{"compound": "Sr3Co2O4Cl2", "space_group": "I4/mmm", "system": "(101) surface plane, 11.4 Å film", "method": "r2SCAN meta-GGA", "remark": "doubtful", "average DOS within approximately ±0.2 eV of the Fermi level [states/eV per atom]": 0.157}
{"compound": "Hf3Au5", "space_group": "P4/mmm", "system": "neutral Au-on-Hf antisite (10-fold site), 32-atom cell, Au-rich", "method": "PET-OMat-S (machine-learned potential)", "formation energy [eV]": 0.07}